Computed values

- gas-phase dissociation GaH3(NCMe) → GaH2(NCMe) + H, NCMe: acetonitrile: r2SCAN-D4//ωB97X-D3(BJ) (remark: not checked against measurements) bond cleavage energy at 0 K 3.35 eV
- amorphous InGaZnO_x (In/Ga/Zn molar ratio 1/1/4), O atom (bonded to 1 In, 1 Ga and 2 Zn; 3.09 Å from the defect) at interstitial H (charge -1; as H on metal; nearest metals In at 1.8 Å, In at 2.0 Å, Zn at 3.0 Å, Zn at 3.0 Å and Zn at 3.2 Å): DFT-r2SCAN (remark: such values missed their lab check; a learned potential made the glass; usually not the lowest form at this charge; includes a lasting rearrangement of the glass) ¹⁷O QCC (C_Q) 3.07 MHz, electric-field-gradient (EFG) asymmetry η 0.16
- gaseous Al2(OSiMe3)2Cl4 in the saturated vapor over solid Al2(OSiMe3)2Cl4, molecular crystal, space group P21/c, 2 formula units per primitive cell: rev-vdW-DF2 (remark: this method missed its lab check on differences between like compounds; melting and decomposition are ignored; this method overstates metal-organics' vapor pressures, on average over tenfold; this functional's sublimation energies depend on the pseudopotentials) y_i at T_sat(1 Torr) 1
- gas-phase electron-impact dissociative ionization As(SiH₃) + e⁻ → As⁺ + SiH₃ + 2e⁻: B2GP-PLYP-D3(BJ)//ωB97X-D3(BJ) (remark: not checked against measurements; an atom's spin-orbit lowering may be too small) 0 K thermochemical limit for the reaction 12.09 eV
- reaction IrCp(CO)2(g) + AlI3(g) + 1/2 H2(g) → IrAl(s) + CpH(g) + 2 CO(g) + 3/2 I2(g): CCSD(T) with measured sublimation enthalpies and rev-vdW-DF2's formation energy of the solid reaction enthalpy at 298 K 2.26 eV
- amorphous SiO₂ surface with an OH density of 4.1 nm⁻², bis(ethylcyclopentadienyl)ruthenium adsorbed on a full inhibitor layer of CF3COOH (bound by CF3COOH + OH* → C2O2F3* + H2O; 3.4 per nm²), less one molecule per cell,, 1.45 nm² cell: r2SCAN+rVV10 (remark: one patch of a glass that a learned potential made; the slab has a lower form) minimum H(molecule)–O(surface) distance 2.54 Å, z(Ru, precursor) − z(top heavy atom, undisturbed layer) -0.7 Å, net Bader charge of the adsorbed molecule 0.05 e
- interstitial F in amorphous In-Ga-Zn oxide (In:Ga:Zn = 3:1:1), charge -1, as a fluoride ion, with F bonded to In at 2.16 Å, In at 2.25 Å, In at 2.49 Å: DFT-r2SCAN (remark: a learned potential made the glass) highest local vibrational mode frequency of the defect (harmonic, frozen host) 422 cm-1, atoms-in-molecules (AIM) charge on that fluorine atom -0.81 e
- free-standing h-BN monolayer with one B vacancy and one Br atom on its surface, at the transition state for passing through: r2SCAN+rVV10 (remark: within the noise) 3rd highest harmonic wavenumber of the guest with the sheet frozen 2 cm-1
- porous OSG (SiCOH) with CH3/Si = 2/3 (Si₂₇C₁₈O₄₅H₅₄ cell), reaction Si-CH3 + NH3 → Si-NH2 + CH4 of one molecule with one Si-CH3 bond, at one 1.84 Å bond picked as typical, with the attacked Si bonded to 3 O and 1 C, and the leaving C to 3 H and 1 Si at angles of 111°, 111° and 112° to the bond: rev-vdW-DF2 on r2SCAN+rVV10 geometries (remark: barely checked against measurements; the glass is a bond-switching model; probably about 0.2 eV too low, to judge by coupled cluster on molecules) energy of the activated complex relative to the free gas and the bare glass 2.21 eV, barrier to reaction from the molecule's energetically most favourable state beside the bond 2.47 eV
- dissociation of gaseous ReOF₅⁺ into ReF₅ and O⁺: ωB97M-V//ωB97X-D3(BJ) (remark: not checked against measurements) energy of dissociation at 0 K 5.48 eV
- amorphous InGaZnO4 of low density (5.53 g/cm³), O atom (bonded to 2 In and 1 Ga; 3.83 Å from the defect) at an O vacancy (charge 0; the missing O was bonded to 4 In; nearest metals In at 2.0 Å, In at 2.1 Å, In at 2.5 Å, In at 2.5 Å and Ga at 3.5 Å): HSE06 on r2SCAN geometries (remark: such values missed their lab check; a learned potential made the glass) ¹⁷O QCC (C_Q) 7.17 MHz
- bare Cu(100), ordered monolayer of the sulfonic acid C12H26O3S (R-SO3H → RSO3* + ½ H2, R = dodecyl), 5.26 molecules per nm², 2 per cell: rev-vdW-DF2 gauche defect count of the molecular tails 0 per cell, number of adsorbate–surface bonds averaged over the molecules 3 per molecule, average length of the bonds between the molecule's oxygen and surface copper 2.10 Å